Computed values

formula & space group & system & functional & remark & ΔE relative to the R3m configuration [meV per atom] \\
\hline
orthorhombic Cs$_4$SnTeS$_3$ & Imm2 & Cm-type order, 33% pairs of dissimilar atoms & r²SCAN & doubtful: it includes the strain energy of another functional's geometry & -4.217 \\
rhombohedral GaB$_3$SbAs$_3$ & R3m & Cm-type order, 50% pairs of dissimilar atoms & PBE+D3(BJ) & doubtful: it includes the strain energy of another functional's geometry & 0.003 \\
orthorhombic ordered Cd$_{0.5}$Hg$_{0.5}$S & Ima2 & - & MACE-MPA-0+D3(BJ) (machine-learned potential) & - & 0.206 \\
GaAl3As3Sb & Imm2 & - & GGA-PBEsol & - & 2.334 \\
tetragonal Al$_2$CO & P$\bar{4}$m2 & - & PBE+D4 & doubtful: it includes the strain energy of another functional's geometry & -172.8 \\
orthorhombic ordered ZnS$_{0.5}$Se$_{0.5}$ & Ima2 & - & GGA-PBEsol & doubtful: it includes the strain energy of another functional's geometry & -1.267 \\
rhombohedral Sc$_4$In$_3$N$_7$ (scandium indium nitride) & R$\bar{3}$m & R$\bar{3}$m-type order, 29% pairs of dissimilar atoms & PET-OMAD-S (machine-learned potential) & - & 1.487 \\
rhombohedral Y$_3$Sc$_4$N$_7$ (yttrium scandium nitride) & R$\bar{3}$m & R$\bar{3}$m-type order, 29% pairs of dissimilar atoms & HSEsol & doubtful: it includes the strain energy of another functional's geometry & -0.135 \\
orthorhombic ordered AlSb$_{0.5}$P$_{0.5}$ & Ima2 & - & GGA-PBEsol & - & -7.338 \\
CuPt-ordered Ga2AsSb & R3m & Pm order with 50% unlike pairs & PET-MAD-S 1.6 (machine-learned potential) & - & 0.147 \\
orthorhombic ordered GaP$_{0.5}$As$_{0.5}$ & Ima2 & - & GGA-PBE & doubtful: it includes the strain energy of another functional's geometry & -1.054 \\
tetragonal ordered In$_{0.5}$Al$_{0.5}$P & P$\bar{4}$m2 & - & GGA-PBEsol & - & -13.47 \\